Computed values

We ran DFT-r2SCAN on the (0001) surface of Sn2Se3 (R-3c) (9.7 Å film) and found that its E_vac − EF is 4.8 eV. We ran TASK on a vanadium-on-tungsten substitution in Mg3WO6 (P2_1/c) (substituted fraction x = 1/4) and found that its total magnetization of the cell is 0.984 Bohr magnetons and its highest spin magnetic moment among all atomic sites is 0.233 Bohr magnetons. When the (101) surface plane of Mg3AuAg2 (P4/mmm) (thickness t = 9.3 Å) is calculated with PET-OMAD-S (machine-learned potential), the surface energy γ is 1.1 J/m^2. When the (110) surface plane of BaAu2Si (I4_1/amd) (thickness t = 9.4 Å) is calculated with DFT (LDA), the E_vac − EF is 3.4 eV. We ran MACE-MPA-0+D3(BJ) (machine-learned potential) on In3BAs2Sb2 (Cm) and found that its mean atomic volume is 27 Å³/atom. When the (010) surface plane of SrMg3SnN4 (Cm) (thickness t = 3.4 Å) is calculated with DFT-PBEsol, the surface energy γ is 1.3 J/m^2. When a tantalum-on-vanadium substitution (Ta(V)) in 1T-VTe2 (P-3m1) (substituted fraction x = 1/9) is calculated with vdW-DF2 (remark: doubtful), the total magnetization of the cell is 10.9 Bohr magnetons. We ran PET-OMAD-S+D3(BJ) (machine-learned potential) on AgLiCdSiSe4 (I-4) and found that its Voigt–Reuss–Hill shear modulus is 13.86 GPa, its VRH Young's modulus is 38.03 GPa, its elastic stiffness c11 is 64.68 GPa, its elastic stiffness c12 is 47.16 GPa, its elastic stiffness c13 is 40.83 GPa and its elastic stiffness c33 is 60.44 GPa.